Calculated properties

According to r2SCAN on HSE06 geometries, Mg on Hf's site next to Sc on Hf's site in HfO2 (Pca21) (charge 0, spin 1/2, about C1 symmetry, nucleus: Hf with 7 O at 2.05 to 2.21 Å, 2.16 Å from the atom with the most spin) (remark: a lower, rearranged state exists; the electron may be partly the host's own; the isotropic part lacks core polarization) has an isotropic component of the ¹⁷⁷Hf hyperfine tensor of -18.2 MHz and a ¹⁷⁷Hf anisotropic hyperfine parameter b (A∥ = a + 2b) of 0.54 MHz.